Simulation summary

Task: estimate the r2SCAN+rVV10 result for Rb2NaNbS4 (Fddd).
Answer: calculated Kane energy EP of the lowest direct interband transition 0.02 eV